Q: What does r2SCAN+rVV10 give for YTaF8 (No. 7)?
A: The heat of formation is -3.89 eV atom⁻¹.

Q: What does r²SCAN give for ZnCoFe2V2O10 (No. 31)?
A: The heat of formation is -1.98 eV atom⁻¹.

Q: What does r²SCAN give for Au2RuO6 (C2/m)?
A: The heat of formation is -0.39 eV atom⁻¹.

Q: What does HSE06+D3 give for Sc(AsF6)F2 (No. 2)?
A: The heat of formation is -2.95 eV atom⁻¹.

Task: estimate the r2SCAN+U result for CuTiO2 (No. 2).
Answer: heat of formation -2.24 eV atom⁻¹

Task: estimate the r²SCAN result for Ti4Si (No. 2).
Answer: heat of formation -0.40 eV atom⁻¹

Task: estimate the r²SCAN result for LaCu5Si (No. 143).
Answer: heat of formation -0.26 eV atom⁻¹

Q: What does r²SCAN give for InGa2Ge3 (No. 160)?
A: The heat of formation is 0.03 eV atom⁻¹.